First-principles data

Task: estimate the r²SCAN result for V2MoFe2Be18 [Fd-3m].
Answer: modulus of elasticity in shear 104 GPa and E-modulus 250 GPa

Q: What does r²SCAN+U give for CoBO3 [P63/m]?
A: The modulus of elasticity in shear is 72 GPa and the E-modulus is 175 GPa.

Task: estimate the r²SCAN result for Gd2Cu2Cd [P4/mbm].
Answer: modulus of elasticity in shear 28 GPa and E-modulus 75 GPa

Q: What does r²SCAN give for FeCoNi2Be6 [P4/mmm]?
A: The modulus of elasticity in shear is 121 GPa and the E-modulus is 293 GPa.

Task: estimate the PBE result for tetragonal Heusler Pt2MnGa.
Answer: modulus of elasticity in shear 58.7 GPa and E-modulus 159 GPa

Q: What does r²SCAN give for LaZrGe [I4/mmm] (no spin)?
A: The modulus of elasticity in shear is 12 GPa and the E-modulus is 33 GPa.

Q: What does PBE give for NdRe2B2 [Fddd]?
A: The modulus of elasticity in shear is 58 GPa and the E-modulus is 158 GPa.

Q: What does r²SCAN give for LaNiB4 [Cmmm]?
A: The modulus of elasticity in shear is 104.2 GPa and the E-modulus is 258 GPa.

Task: estimate the r²SCAN result for AuCu3-type UIn3 (spin polarization neglected).
Answer: modulus of elasticity in shear 46 GPa and E-modulus 116 GPa

Task: estimate the r²SCAN result for Cs2SiAs2 [Ibam].
Answer: modulus of elasticity in shear 7 GPa and E-modulus 19 GPa

Q: What does r²SCAN give for inverse perovskite Ca3TlN?
A: The modulus of elasticity in shear is 37 GPa and the E-modulus is 91 GPa.

Q: What does r²SCAN+rVV10 give for rock-salt TlBr [Fm-3m]?
A: The modulus of elasticity in shear is 7 GPa and the E-modulus is 18 GPa.
As measured, TlBr (Pm-3m) has a shear modulus of 8.8 GPa and a Young's modulus of 23 GPa.

Task: estimate the r²SCAN result for ScNbB3 [Cmcm].
Answer: modulus of elasticity in shear 211 GPa and E-modulus 485 GPa

Q: What does r²SCAN+rVV10 give for tsumoite (BiTe)?
A: The modulus of elasticity in shear is 19 GPa and the E-modulus is 48 GPa.

Task: estimate the r²SCAN+rVV10 result for GdMg [P4/mmm].
Answer: modulus of elasticity in shear 25 GPa and E-modulus 63 GPa

Q: What does r²SCAN give for K3Ni4F12 [Im-3m]?
A: The modulus of elasticity in shear is 48 GPa and the E-modulus is 125 GPa.

Q: What does r²SCAN+U give for ZnNiO2 [R-3m]?
A: The modulus of elasticity in shear is 85 GPa and the E-modulus is 225 GPa.

Task: estimate the r²SCAN+rVV10 result for KRe3O2N4 [Cm].
Answer: modulus of elasticity in shear 52 GPa and E-modulus 135 GPa

Q: What does r²SCAN give for SrTiGeO5 [Cc]?
A: The modulus of elasticity in shear is 47 GPa and the E-modulus is 125 GPa.

Q: What does r²SCAN give for Li2EuN2 [P-3m1]?
A: The modulus of elasticity in shear is 66.2 GPa and the E-modulus is 162 GPa.

Q: What does r²SCAN+rVV10 give for KAu2I3 [C2/m]?
A: The modulus of elasticity in shear is 3 GPa and the E-modulus is 10 GPa.

Q: What does r²SCAN+rVV10 give for CsNO2 [P3_121]?
A: The modulus of elasticity in shear is 3 GPa and the E-modulus is 10 GPa.

Q: What does PBE give for Ti3Ta2Al15 [I4/mmm]?
A: The modulus of elasticity in shear is 95 GPa and the E-modulus is 225 GPa.

Q: What does r²SCAN give for Y2CuBr [R-3m]?
A: The modulus of elasticity in shear is 23 GPa and the E-modulus is 58 GPa.